Ge2N2O (I4/mmm) by SevenNet-l3i5 (machine-learned potential) (remark: doubtful: the cell is unstable against strain in DFT) → elastic modulus C11 159.8 GPa, elastic modulus C12 199.1 GPa, elastic modulus C13 61.81 GPa, elastic modulus C33 233.6 GPa, elastic modulus C44 32.31 GPa
tetragonal Ta2CrFe (#123) by SevenNet-0 (machine-learned potential) → elastic modulus C11 365.7 GPa, elastic modulus C12 189.3 GPa, elastic modulus C13 186.4 GPa, elastic modulus C33 348.2 GPa, elastic modulus C44 -3.82 GPa
Ga4NP2Bi (R3m) by SevenNet-l3i5 (machine-learned potential) (remark: doubtful: it relaxed to a cell whose proportions differ from the given one's by over 8%) → elastic modulus C11 78.70 GPa, elastic modulus C12 45.82 GPa, elastic modulus C13 50.86 GPa, elastic modulus C33 125.9 GPa, elastic modulus C44 -0.72 GPa
Ca2AlC4 (I4/mmm) by SevenNet-0 (machine-learned potential) → elastic modulus C11 113.3 GPa, elastic modulus C12 13.12 GPa, elastic modulus C13 65.56 GPa, elastic modulus C33 226.4 GPa, elastic modulus C44 -45.94 GPa
MgB2C2 (I4/mcm) by DFT (PBEsol) (remark: doubtful: the cell is unstable against strain in DFT) → elastic modulus C11 271.1 GPa, elastic modulus C12 529.7 GPa, elastic modulus C13 -3.79 GPa, elastic modulus C33 158.3 GPa, elastic modulus C44 25.40 GPa
BaMg3S4 (P63/mmc) by SevenNet-0 (machine-learned potential) → elastic modulus C11 59.56 GPa, elastic modulus C12 60.90 GPa, elastic modulus C13 42.82 GPa, elastic modulus C33 114.3 GPa, elastic modulus C44 21.80 GPa
tetragonal Zr3V2Zn (#123) by HISS (remark: not the ground state; doubtful) → elastic modulus C11 25.25 GPa, elastic modulus C12 245.7 GPa, elastic modulus C13 90.64 GPa, elastic modulus C33 159.6 GPa, elastic modulus C44 -1.20 GPa
tetragonal PbSiP2 (#122) by PET-OMAD-S (machine-learned potential) (remark: doubtful: the cell is unstable against strain in DFT) → elastic modulus C11 117.5 GPa, elastic modulus C12 64.28 GPa, elastic modulus C13 44.27 GPa, elastic modulus C33 43.26 GPa, elastic modulus C44 18.18 GPa
cubic In3PtSn8 (#221) by HSE06 hybrid DFT → elastic modulus C11 78.80 GPa, elastic modulus C12 37.03 GPa, elastic modulus C44 -2.77 GPa
tetragonal GePtO4 (#109) by SevenNet-l3i5 (machine-learned potential) → elastic modulus C11 388.0 GPa, elastic modulus C12 44.02 GPa, elastic modulus C13 145.8 GPa, elastic modulus C33 443.2 GPa, elastic modulus C44 99.76 GPa
PtLiZn (I4mm) by DFT (PBEsol) (remark: doubtful: the cell is unstable against strain in DFT) → elastic modulus C11 83.84 GPa, elastic modulus C12 122.8 GPa, elastic modulus C13 94.17 GPa, elastic modulus C33 144.9 GPa, elastic modulus C44 80.21 GPa
rhombohedral Zr2Ir3Ga2 (#166) by DFT (PBEsol) (remark: doubtful: the cell is unstable against strain in DFT) → elastic modulus C11 263.6 GPa, elastic modulus C12 167.7 GPa, elastic modulus C13 124.0 GPa, elastic modulus C33 286.2 GPa, elastic modulus C44 -2.99 GPa
tetragonal EuB2 (#139) by PET-OMat-S (machine-learned potential) (remark: not the ground state) → elastic modulus C11 60.43 GPa, elastic modulus C12 65.30 GPa, elastic modulus C13 -12.16 GPa, elastic modulus C33 178.2 GPa, elastic modulus C44 -81.46 GPa
RbPbIrH6 (F-43m) by LC-ωPBE (remark: doubtful: the cell is unstable against strain in DFT) → elastic modulus C11 64.29 GPa, elastic modulus C12 27.41 GPa, elastic modulus C44 -100.8 GPa
rhombohedral Au2InCuSb2 (#160) by DFT (PBEsol) (remark: doubtful: the cell is unstable against strain in DFT) → elastic modulus C11 70.45 GPa, elastic modulus C12 118.6 GPa, elastic modulus C13 80.19 GPa, elastic modulus C33 89.26 GPa, elastic modulus C44 -27.71 GPa
rhombohedral CsAu2RhCl6 (#148) by MACE-MPA-0 (machine-learned potential) (remark: doubtful: the cell is unstable against strain in DFT) → elastic modulus C11 13.64 GPa, elastic modulus C12 25.04 GPa, elastic modulus C13 12.38 GPa, elastic modulus C33 25.90 GPa, elastic modulus C44 5.22 GPa